| crystal | case | theory | remark | vacancy-mediated migration barrier of substitutional Th on Ir sites along [-101], as an Th–vacancy pair [eV] | vacancy-mediated migration barrier of substitutional Th on Ir sites along [1-21], as an Th–vacancy pair [eV] |
|---|---|---|---|---|---|
| Th diffusion along the coincidence interface of Ir(111) with Ti-terminated TiN(111) | matched at 16:13 surface cells, rotated by 13.9°, TiN strained by 0.8% and 0.8% | RPBE | the same calculation in r2SCAN missed its lab check; an idealized interface | 2.48 | 2.48 |